First-principles data

YPd5Be2 (I4/mmm) | phonons alone in r2SCAN, at 300 K | mean free path of electrons at 300 K in r2SCAN 14.3 nm